{"compound": "O_i point defect near the interface of a-ZrO₂ on a-Al₂O₃", "system": "depth 0.2 Å in a-Al₂O₃ from interface 2, q = 0: 1 Al, 1 O and 2 Zr neighbours, q = -2: 1 Al and 2 Zr neighbours", "method": "TASK", "remark": "one site in one model; shallow levels aren't counted", "stable defect charge at EF − EV = 0, with EV that of a-ZrO₂ [e]": 0.00, "stable charge state with the Fermi level at the conduction band minimum of a-ZrO₂ [e]": -2}